Computed values

When an O atom (bonded to 2 In and 2 Zn at 2.00 to 2.18 Å) in InGaZnO4 (amorphous) (quenched, defect-free, sample ID 7) is calculated with HSE06 on r2SCAN geometries (remark: such values missed their lab check; a learned potential made the glass; the sign means little, as η is near 1), the ¹⁷O C_Q is 3.66 MHz.